Simulation summary

We ran r²SCAN+rVV10 on a 4-atom Ta cluster on α-cristobalite SiO2(101) with 2.4 OSiMe3 and 2.4 OH per nm² (lowest flat-lying form) (remark: may include a change of the surface itself; an atom lies within the surface; the flat form isn't level) and found that its shortest Ta-Ta distance within the cluster is 2.46 Å, its shortest distance to a surface O atom is 2.03 Å, its net Bader charge on the cluster is 2.02 e, its net Hirshfeld spin moment on the cluster is 0.1 μB and its adhesion energy against the free cluster frozen in this shape (positive if bound) is 3.56 eV.